First-principles data

Mg₂AgGaTe₄ (No. 121), +1.5% uniaxial strain along [001]; DFT (r2SCAN); frequency of the lowest Γ-point optical mode (negative values denote imaginary frequencies): 40.74 cm-1
La2Rh3Ge (R-3m); DFT (PBEsol); frequency of the lowest Γ-point optical mode (negative values denote imaginary frequencies): 78.67 cm-1; phonon-induced electrical resistivity parallel to the basal plane at 300 K: 36.45 micro-ohm cm; 300 K lattice-scattering resistivity along c: 19.84 micro-ohm cm; electron-phonon coupling parameter: 0.463; electronic mean free path at T = 300 K: 5.112 nm
YAgOSe (P4/nmm); MACE-MPA-0 (machine-learned potential); frequency of the lowest Γ-point optical mode (negative values denote imaginary frequencies): 25.94 cm-1
LaIr₂B₂N (No. 139), +1.6% uniaxial strain along [001]; SevenNet-0 (machine-learned potential); frequency of the lowest Γ-point optical mode (negative values denote imaginary frequencies): 66.49 cm-1